Calculations on cubic FeNaRb₂F₆ (space group No. 225) with r2SCAN+U (on a learned potential's structures, which DFT didn't relax again where its forces were small, with any size correction from that potential's own relaxations) yield a diffusion barrier of fluorine vacancies along the easiest route of 1.088 eV.

With r2SCAN+U (on a learned potential's structures, which DFT didn't relax again where its forces were small, with any size correction from that potential's own relaxations), we obtain for MgWF6 (space group R-3) a diffusion barrier of fluorine vacancies along the easiest route of 0.27 eV.

Calculations on Na2MgCrF7 (space group Imma) with r2SCAN+U (on a learned potential's structures, which DFT didn't relax again where its forces were small, with any size correction from that potential's own relaxations) yield a diffusion barrier of fluorine vacancies along the easiest route of 0.607 eV.